amorphous Al2O3 with 7.2 OH per nm², S atom (bonded to H and C, and to Al of the surface) of intact adsorbed MeSH, coverage 0.90 per nm²; r²SCAN on r²SCAN+rVV10 geometries (remark: one small patch, and a learned potential made the glass; the surface is metastable, as it has a lower form); ground-state q_Bader(S): -0.09 e; Q_Bader of S (final state, incl. core-hole charge): -0.07 e; increase in the adsorbate's Bader electron population with the core hole (an overestimate of the charge transfer): 0.13